Computed values

Crystal	Space group	System	Theory	Volume [Å³/atom]
BTe	P-3m1, #164	-	PET-MAD-S 1.6+D3(BJ) (machine-learned potential)	20.4
In3Al3NP5	P3m1, #156	P = 3 GPa	PET-OMat-S (machine-learned potential)	21.0